DFT results

With r2SCAN+rVV10, we obtain for AgCuSe in Cm an E_above_hull of 64 meV per atom, an E_coh of 3.41 eV atom⁻¹ and a volumetric mass density of 6.90 g cm⁻³. In experiments on AgCuSe (eucairite, orthorhombic), the density is 7.887 g/cm³ (298 K, X-ray density).
Calculations on La2CoNi in P21/m, #11 with DFT-r2SCAN yield an average Bader volume per La atom of 25.9 Å3, an average Bader volume per Co atom of 21.6 Å3 and an average Bader volume per Ni atom of 21.5 Å3.
With DFT-r2SCAN, we obtain for CuZnAuF6 in C2/c, #15 an absolute value of eQV_zz/h at the zinc nucleus of 15.3 MHz and a highest pure quadrupole resonance frequency of zinc of 4.48 MHz.
With DFT-r2SCAN, we obtain for SrScIn in P4/nmm, #129 an E_form of -0.43 eV atom⁻¹.